Calculated properties

a-Al₀.₅In₀.₅O₁.₂₉N₀.₁₄ on top of GaN
functional: r2SCAN
remark: a learned potential made the glass
electronic contribution to the insulator's dielectric constant: 3.817